{"compound": "lanthanum ferrite", "space_group": "Imma", "method": "GGA-PBE", "net magnetic moment μ [Bohr magnetons per atom]": 0.6, "experiment": "LaFeO3 (orthorhombic perovskite, Pnma): saturation moment per atom 0.0088 μB (single crystal, in a saturating field, weak ferromagnetic moment of canted antiferromagnet, bulk)"}
{"compound": "Li2MnO2F", "space_group": "Cc", "system": "+2% biaxial strain in the (001) plane", "method": "HSEsol", "net magnetic moment μ [Bohr magnetons per atom]": 0.7}
{"compound": "FePtPdNi", "space_group": "P2/m", "system": "+4.5% uniaxial deformation along [100]", "method": "DFT-LDA", "net magnetic moment μ [Bohr magnetons per atom]": 1.1}
{"compound": "Fe2CoNi", "space_group": "Amm2", "method": "GGA-PBE", "net magnetic moment μ [Bohr magnetons per atom]": 1.9}
{"compound": "CoPtCu4", "space_group": "R-3m", "method": "GGA-PBEsol", "net magnetic moment μ [Bohr magnetons per atom]": 0.3}
{"compound": "Co", "space_group": "Fm-3m", "method": "GGA-PBEsol", "net magnetic moment μ [Bohr magnetons per atom]": 1.6, "experiment": "saturation moment per atom 1.7 μB (fcc, bulk phase value)"}
{"compound": "KMnPtF5", "space_group": "Imma", "method": "PBE+U", "net magnetic moment μ [Bohr magnetons per atom]": 0.0}
{"compound": "Co5Cu", "space_group": "P-62m", "system": "+3.6% uniaxial deformation along [1-100]", "method": "vdW-DF2", "net magnetic moment μ [Bohr magnetons per atom]": 1.3}
{"compound": "La4Ni3O10", "space_group": "I4/mmm", "method": "GGA-PBEsol", "remark": "doubtful", "net magnetic moment μ [Bohr magnetons per atom]": 0.0}
{"compound": "W3MoCrN5", "space_group": "P3m1", "method": "LAK", "remark": "doubtful", "net magnetic moment μ [Bohr magnetons per atom]": 0.2}
{"compound": "Mn2CuCdSb2", "space_group": "R3m", "method": "GGA-PBEsol", "net magnetic moment μ [Bohr magnetons per atom]": 1.3}
{"compound": "TiTa2CN2", "space_group": "P-6m2", "method": "DFT-LDA", "net magnetic moment μ [Bohr magnetons per atom]": 0.0}
{"compound": "Ru3Co2Ni3", "space_group": "P-4m2", "system": "keeping the Fe3Co2Ni3 lattice", "method": "GGA-PBE", "net magnetic moment μ [Bohr magnetons per atom]": 0.3}
{"compound": "α-chromia", "method": "GGA-PBEsol", "net magnetic moment μ [Bohr magnetons per atom]": 0.0}
{"compound": "La2RuAlO6", "space_group": "P4/mmm", "system": "at 7.5 GPa", "method": "GGA-PBEsol", "remark": "doubtful", "net magnetic moment μ [Bohr magnetons per atom]": 0.0}
{"compound": "GdGa3O6", "space_group": "Cm", "system": "under biaxial strain of +3.6% in the (001) plane", "method": "GGA-PBE", "net magnetic moment μ [Bohr magnetons per atom]": 0.7}
{"compound": "L12 PdCo3", "method": "GGA-PBEsol", "net magnetic moment μ [Bohr magnetons per atom]": 1.4}
{"compound": "CoCuAl", "space_group": "Pm", "system": "at 2.5 GPa", "method": "GGA-PBE", "net magnetic moment μ [Bohr magnetons per atom]": 0.2}
{"compound": "chromium ditelluride", "system": "nanosheet, -1.6% uniaxial strain along the shortest lattice vector", "method": "r²SCAN", "net magnetic moment μ [Bohr magnetons per atom]": 0.8}
{"compound": "VPt3Se8", "space_group": "P-3m1", "system": "+2% strain along [1-100], no Poisson relaxation", "method": "optB86b-vdW", "net magnetic moment μ [Bohr magnetons per atom]": 0.1}
{"compound": "MnGaAlS4", "system": "nanosheet, keeping the MnGaAlSe4 lattice", "method": "GGA-PBEsol", "net magnetic moment μ [Bohr magnetons per atom]": 0.6}
{"compound": "FeNiO2", "space_group": "P4/mmm", "system": "under biaxial strain of -1.5% in the (001) plane", "method": "GGA-PBEsol", "net magnetic moment μ [Bohr magnetons per atom]": 1.4}
{"compound": "Sr2TiRuO6", "space_group": "P4/mbm", "method": "GGA-PBE", "net magnetic moment μ [Bohr magnetons per atom]": 0.2}
{"compound": "BaCoSnS4", "space_group": "I-4", "system": "on the lattice of BaCoSnSe4", "method": "GGA-PBE", "net magnetic moment μ [Bohr magnetons per atom]": 0.4}
{"compound": "Co2CO", "space_group": "P-6m2", "method": "GGA-PBE", "net magnetic moment μ [Bohr magnetons per atom]": 0.5}
{"compound": "Ru2Co", "space_group": "P-62m", "system": "keeping the Ru2Pt lattice", "method": "vdW-DF", "net magnetic moment μ [Bohr magnetons per atom]": 0.4}
{"compound": "YScMn2O6", "space_group": "P-3m1", "method": "GGA-PBEsol", "net magnetic moment μ [Bohr magnetons per atom]": 0.8}
{"compound": "Zr2CoRuNi2Si4", "space_group": "C222", "method": "GGA-PBE", "net magnetic moment μ [Bohr magnetons per atom]": 0.1}
{"compound": "CoPd", "space_group": "P-6m2", "system": "+1.5% uniaxial deformation along [0001]", "method": "r²SCAN", "net magnetic moment μ [Bohr magnetons per atom]": 1.2, "experiment": "unstrained CoPd (phase not stated): saturation moment per atom 1.16 μB"}
{"compound": "thallium manganese fluoride", "space_group": "Pm-3m", "method": "r²SCAN", "remark": "not the ground state", "net magnetic moment μ [Bohr magnetons per atom]": 1.0}
{"compound": "Fe6PtNi", "space_group": "P4/mmm", "system": "+1.5% uniaxial deformation along [110]", "method": "GGA-PBEsol", "net magnetic moment μ [Bohr magnetons per atom]": 2.1}
{"compound": "CrTaO4", "space_group": "Cmmm", "system": "-1% biaxial strain in the (001) plane", "method": "r²SCAN", "net magnetic moment μ [Bohr magnetons per atom]": 0.5}